With r2SCAN+rVV10, we obtain for a shorted metal-ferroelectric-metal structure of Pca2_1 ZrO₂(001) with Ti-terminated TiN(111) as top and bottom electrodes (8 cation planes thick, rock-salt TiN strained to fit the film, abrupt single-domain model, polarization counted from cubic fluorite, with 1/2 O removed for each outermost cation at its top interface, polarized away from the top interface, at the interface that the polarization points toward) (remark: not checked against measurements; the film reconstructed here) an areal density of contacts from the film's O to the electrode's Ti of 22.5 per nm², a shortest length of contacts from the film's O to the electrode's Ti of 2.06 Å, a mean length of contacts from the film's O to the electrode's Ti of 2.16 Å, an areal density of contacts from the film's Zr to the electrode's Ti of 25.0 per nm², a shortest length of contacts from the film's Zr to the electrode's Ti of 2.90 Å and a mean length of contacts from the film's Zr to the electrode's Ti of 3.32 Å.
Calculations on a shorted metal-ferroelectric-metal structure of Pca2_1 Hf₀.₅Zr₀.₅O₂(001) with Ti-terminated TiN(111) as top and bottom electrodes (8 cation planes thick, ordered alloy, rock-salt TiN strained to fit the film, abrupt single-domain model, polarization counted from cubic fluorite, with 1/2 O removed and 1/2 F added for each outermost cation at its top interface, polarized away from the top interface, at the interface that the polarization points away from) with r2SCAN+rVV10 (remark: not checked against measurements; the film became distorted at an interface) yield an areal density of contacts from the film's O to the electrode's Ti of 11.4 per nm², a shortest length of contacts from the film's O to the electrode's Ti of 2.03 Å, a mean length of contacts from the film's O to the electrode's Ti of 2.12 Å, an areal density of contacts from the film's F to the electrode's Ti of 6.3 per nm², a shortest length of contacts from the film's F to the electrode's Ti of 2.03 Å and a mean length of contacts from the film's F to the electrode's Ti of 2.18 Å.
Calculations on a shorted metal-ferroelectric-metal structure of Pca2_1 HfO₂(001) with Ti-terminated TiN(111) as top and bottom electrodes (8 cation planes thick, rock-salt TiN strained to fit the film, abrupt single-domain model, polarization counted from cubic fluorite, with 1/2 O added for each outermost cation at its top interface, polarized toward the top interface, at the interface that the polarization points toward) with r2SCAN+rVV10 (remark: not checked against measurements; the film reconstructed here) yield an areal density of contacts from the film's O to the electrode's Ti of 34.4 per nm², a shortest length of contacts from the film's O to the electrode's Ti of 2.06 Å, a mean length of contacts from the film's O to the electrode's Ti of 2.19 Å, an areal density of contacts from the film's Hf to the electrode's Ti of 25.5 per nm², a shortest length of contacts from the film's Hf to the electrode's Ti of 2.86 Å and a mean length of contacts from the film's Hf to the electrode's Ti of 3.37 Å.